Simulation summary

CaCu2In (R-3m) | MACE-MPA-0 (machine-learned potential) | elastic constant C44: 16.88 GPa | Poisson's ratio (Hill average): 0.273 | longitudinal speed of sound in a polycrystal: 3.234 km/s | transverse speed of sound in a polycrystal: 1.806 km/s | elastic Debye temperature: 215.8 K
Ti4IrCo (P4/mmm) | SevenNet-0 (machine-learned potential) | elastic constant C44: 47.05 GPa | Poisson's ratio (Hill average): 0.388 | longitudinal speed of sound in a polycrystal: 5.448 km/s | transverse speed of sound in a polycrystal: 2.327 km/s | elastic Debye temperature: 317.8 K
LiAgB2S4 (I-4) | PET-MAD-S 1.6 (machine-learned potential) | elastic constant C44: 45.58 GPa | Poisson's ratio (Hill average): 0.304 | longitudinal speed of sound in a polycrystal: 5.985 km/s | transverse speed of sound in a polycrystal: 3.177 km/s | elastic Debye temperature: 423.6 K
MgRuAgIn (P-42m) | MACE-MPA-0 (machine-learned potential) | elastic constant C44: 62.18 GPa | Poisson's ratio (Hill average): 0.322 | longitudinal speed of sound in a polycrystal: 4.342 km/s | transverse speed of sound in a polycrystal: 2.225 km/s | elastic Debye temperature: 286.6 K
Co8NiPd (P3m1) | PET-OMat-S (machine-learned potential) | elastic constant C44: 73.86 GPa | Poisson's ratio (Hill average): 0.271 | longitudinal speed of sound in a polycrystal: 5.519 km/s | transverse speed of sound in a polycrystal: 3.093 km/s | elastic Debye temperature: 455.9 K
VNi7 (P-6m2), using the HfNi7 cell parameters | GGA-PBEsol | elastic constant C44: 53.33 GPa | largest spin moment on one atom: 0.234 μB | Poisson's ratio (Hill average): 0.309 | longitudinal speed of sound in a polycrystal: 5.442 km/s | transverse speed of sound in a polycrystal: 2.863 km/s | elastic Debye temperature: 422.8 K
Hf5Ga2C3 (R-3m) | MACE-MPA-0 (machine-learned potential) | elastic constant C44: 97.27 GPa | Poisson's ratio (Hill average): 0.227 | longitudinal speed of sound in a polycrystal: 4.859 km/s | transverse speed of sound in a polycrystal: 2.886 km/s | elastic Debye temperature: 380.7 K
NbNi7 (P-6m2) | SevenNet-l3i5 (machine-learned potential) | elastic constant C44: 57.41 GPa | Poisson's ratio (Hill average): 0.364 | longitudinal speed of sound in a polycrystal: 5.684 km/s | transverse speed of sound in a polycrystal: 2.625 km/s | elastic Debye temperature: 389.9 K
Hf4SnS3Se7 (P3m1) | PET-MAD-S 1.6+D3(BJ) (machine-learned potential) | elastic constant C44: 8.52 GPa | Poisson's ratio (Hill average): 0.249
Ag4Ir5 (I4/mmm) | MACE-MPA-0 (machine-learned potential) | elastic constant C44: 60.15 GPa | Poisson's ratio (Hill average): 0.304 | longitudinal speed of sound in a polycrystal: 4.127 km/s | transverse speed of sound in a polycrystal: 2.192 km/s | elastic Debye temperature: 290.6 K
Ti3NbCu2 (P4/mmm) | PET-OMat-S (machine-learned potential) | elastic constant C44: 48.41 GPa | Poisson's ratio (Hill average): 0.411
Ti4AuIn3 (P4/mmm) | SevenNet-l3i5 (machine-learned potential) | elastic constant C44: 42.85 GPa | Poisson's ratio (Hill average): 0.376 | longitudinal speed of sound in a polycrystal: 4.218 km/s | transverse speed of sound in a polycrystal: 1.879 km/s | elastic Debye temperature: 237.2 K
Y2TiLi6 (P6/mmm) | MACE-MPA-0 (machine-learned potential) | elastic constant C44: 18.94 GPa | Poisson's ratio (Hill average): 0.304 | longitudinal speed of sound in a polycrystal: 4.555 km/s | transverse speed of sound in a polycrystal: 2.415 km/s | elastic Debye temperature: 289.1 K
Ti3Ru2Pt (P4/mmm) | MACE-MPA-0 (machine-learned potential) | elastic constant C44: 62.85 GPa | Poisson's ratio (Hill average): 0.393 | longitudinal speed of sound in a polycrystal: 4.991 km/s | transverse speed of sound in a polycrystal: 2.098 km/s | elastic Debye temperature: 286.3 K
RbTlHg2Sb2 (P-3m1), on the lattice of CsTlHg2Sb2 | GGA-PBEsol | elastic constant C44: 9.50 GPa | Poisson's ratio (Hill average): 0.295 | longitudinal speed of sound in a polycrystal: 2.232 km/s | transverse speed of sound in a polycrystal: 1.204 km/s | elastic Debye temperature: 123.1 K
P2Se3 (P-3m1) | PBEsol+D3(BJ) | elastic constant C44: 17.90 GPa | Poisson's ratio (Hill average): 0.282